First-principles data

SrY2Se4 (strontium yttrium selenide) in #63 / r2SCAN+rVV10 / average Bader volume of Sr: 19.6 Å3 / average Bader volume of Y: 15.1 Å3 / average Bader volume of Se: 35.9 Å3
Sc3SBr7 in #156 / r2SCAN+rVV10 / average Bader volume of Sc: 10.3 Å3 / average Bader volume of S: 31.5 Å3 / average Bader volume of Br: 35.2 Å3
HfZr2Co2 in P4/mbm / DFT (r2SCAN) / average Bader volume of Hf: 19.0 Å3 / average Bader volume of Zr: 14.9 Å3 / average Bader volume of Co: 19.3 Å3
TlVO2(SO4)·3H2O in #4 / DFT (r2SCAN) / average Bader volume of Tl: 28.6 Å3 / average Bader volume of V: 6.7 Å3 / average Bader volume of H: 1.8 Å3 / average Bader volume of S: 3.5 Å3 / average Bader volume of O: 15.8 Å3
Ba-Sr-Au compound Ba3SrAu4 in #229 / DFT (r2SCAN) / average Bader volume of Ba: 26.9 Å3 / average Bader volume of Sr: 20.8 Å3 / average Bader volume of Au: 36.2 Å3
TlMnZrTe3 in Cmcm / r2SCAN+rVV10 / average Bader volume of Tl: 29.6 Å3 / average Bader volume of Mn: 14.8 Å3 / average Bader volume of Zr: 15.9 Å3 / average Bader volume of Te: 37.6 Å3
Sr-Pd-Al compound SrPd9Al2 in #141 / DFT (r2SCAN) / average Bader volume of Sr: 18.0 Å3 / average Bader volume of Pd: 18.7 Å3 / average Bader volume of Al: 6.3 Å3
BaMn2Ti2O7 (barium manganese titanium oxide) in #44 / r2SCAN+U / average Bader volume of Ba: 23.2 Å3 / average Bader volume of Mn: 10.8 Å3 / average Bader volume of Ti: 7.5 Å3 / average Bader volume of O: 14.4 Å3